1. tetragonal zirconium niobium antimonide (ZrNbSb) (I4/mmm, #139), (001) facet, 22.3 Å film: GGA-PBEsol surface energy γ 1.11 J/m²
2. tetragonal Cs<sub>2</sub>CaI<sub>2</sub>Cl<sub>2</sub> (I4/mmm, #139): M06-2X theoretical band gap 6.78 eV
3. triclinic MgGe<sub>2</sub>I<sub>6</sub> (P-1, #2), neutral Mg monovacancy (V<sub>Mg</sub>), 36-atom cell, from the pure elements: r2SCAN+rVV10 formation energy 4.21 eV
4. double perovskite Ba2CdWO6, Hg-for-Cd substitution (Hg(Cd)), 1 in 4: r2SCAN+D3(BJ) substitutional energy 2.56 eV
5. tetragonal LiAg<sub>2</sub>PSe<sub>4</sub> (I-42m, #121): GGA-PBEsol electron effective mass m* 0.15 mₑ
6. orthorhombic Ru-Ir compound Ru<sub>3</sub>Ir (Pmmn, #59): HSE near-Fermi-level density of states (DOS, window half-width ≈ 0.2 eV) 0.659 states/eV per atom
7. Zr4BN2 (P21/m), neutral N interstitial, 28-atom cell: r²SCAN near-Fermi-level density of states (DOS, window half-width ≈ 0.4 eV) 0.355 states/eV per atom
8. tetragonal W-Ru-Zn compound WRu<sub>2</sub>Zn (P4/mmm, #123): GGA-PBEsol incompressibility 256 GPa